- amorphous HfO2 surface bearing 6.7 OH groups per nm², reaction C3H4F3S* + H* → CF3C2H4SH at a full inhibitor layer of CF3C2H4SH (bound by CF3C2H4SH + OH* → C3H4SF3* + H2O; 3.3 per nm²), cell footprint 1.19 nm²: transition-state theory on optB88-vdW//r2SCAN+rVV10 (remark: r2SCAN+rVV10 missed its lab check on layers' densities and losses; no saddle was found; one patch of a glass that a learned potential made; the loss may only thin the layer) log10(r_net / s⁻¹) per site at 150 °C, competing reactions neglected -8.4, log10(r_net / s⁻¹) per site at 250 °C, competing reactions neglected -3.2, log10(r_net / s⁻¹) per site at 350 °C, competing reactions neglected 0.3, log10(r_net / s⁻¹) per site at 450 °C, competing reactions neglected 2.7
- bare (100) face of TiN, tris(cyclopentadienyl)lanthanum adsorbed on a full inhibitor layer of aniline (bound by aniline → C6H6N* + ½ H2; 4.5 per nm²), cell footprint 1.78 nm²: optB88-vdW//r2SCAN+rVV10 (remark: not checked against measurements; its electronic state is in doubt) adsorption energy for molecular (undissociated) adsorption, negative if favourable -0.99 eV